DFT results

formula & symmetry & system & method & remark & result \\
\hline
SrCeO3 & P3m1 & neutral Sr vacancy, under -1.5% of biaxial strain in the (0001) plane (on the ordered crystal's own axes), 45-atom cell, from the pure elements & DFT (PBE) & - & E_form 8.49 eV \\
AgNiSn2 & P-3m1 & (10-10) surface, 10.8 Å film & DFT-LDA & doubtful: the k-mesh, or the interpolation on it, may be too coarse & density of states within about 0.2 eV of the Fermi energy 0.580 states/eV per atom \\